According to rev-vdW-DF2, c-CH2CH2CHCHCH/Ir(111) has a shortest bond from adsorbate C to surface Ir of 2.14 Å and a longest C-C bond length within the adsorbate of 1.55 Å.